Within r2SCAN+rVV10, the band of the symmetric Si-C stretch of CH3 bonded to Si (mixed with the motion of the slab's own bonds; one mode per cell) at the reacting site after the step O-H* + SiMe3(OEt) → O-SiMe3* + EtOH on amorphous SiO2 with 4.1 OH per nm² (1.5 nm² cell) (remark: such values missed their lab check in r2SCAN+rVV10; one small patch, and a learned potential made the glass; the product may have lower forms; less sure, as it couples to atoms that were held) is found to have a harmonic frequency of 599 cm-1 and a harmonic freq. (deuterated, H → D) of 547 cm-1.

Within r2SCAN+rVV10, the band of the antisymmetric C-H stretch of CH3 bonded to Si (2 modes per cell) at the reacting site after the step SiH3CH3(g) → SiH2CH3* + H* (at the two atoms of one dimer (bare Si and bare Si)) on clean Si(001)-(2×1) surface (simulation cell of 2.4 nm²) (remark: the product may have lower forms) is found to have a mean harmonic wavenumber weighted by IR intensity of 3103 cm-1, an anharmonic frequency (Morse estimate) of 2977 cm-1 and a harmonic freq. (deuterated, H → D) of 2296 cm-1.